Computed values

| Formula | Space group | Method | net magnetization [μB/atom] |
|---|---|---|---|
| tetragonal Fe₇Co₄Mn₃ | P4/mmm | PBE | 2.0 |
| hexagonal ordered Co₂Si₀.₂₅Ge₀.₇₅ | P6̄m2 | r2SCAN | 0.7 |
| monoclinic LiNiO₂ | C2/m | PBE | 0.2 |
| LiCaTiH6 | F-43m | WC | 0.1 |